rhombohedral CaPt3O7 (No. 148) was studied in r²SCAN, where its shear modulus equals 27 GPa and its modulus of elasticity in tension equals 74 GPa.
orthorhombic LuAP (LuAlO3) (No. 62) was studied in r²SCAN, where its shear modulus equals 128 GPa and its modulus of elasticity in tension equals 323 GPa.
Within r²SCAN, D022 TaPd3 is found to have a shear modulus of 93 GPa and a modulus of elasticity in tension of 245 GPa.
monoclinic LiAlW2Si3N8 (No. 6) was studied in r²SCAN, where its shear modulus equals 91 GPa and its modulus of elasticity in tension equals 228 GPa.